tetragonal YCo$_{2}$Ge$_{2}$ [#129]; HSE; calculated E$_{gap}$ 0.0 eV
beta-GaSe, Se-site Nb, 1 in every 16 substituted; HSE06+D3(BJ) (remark: doubtful: it includes the strain energy of another functional's geometry); substitution energy 5.0 eV